Simulation summary

At the CAM-B3LYP level, chalcopyrite zinc germanium phosphide (on the r2SCAN structure) shows a calculated smallest valence-to-conduction band separation at the same k-point of 4.68 eV. As measured, it has a smallest direct gap of 2.37 eV (chalcopyrite, 300 K, A transition, pseudodirect material).